BiZn2Y5 (I4/mcm, no. 140) was studied in r2SCAN, where its density equals 6.06 g/cm³, its energy above competing phases equals -11 meV/atom, its cohesive energy equals 3.74 eV/atom and its states at Fermi level equals 0.63 per eV per atom.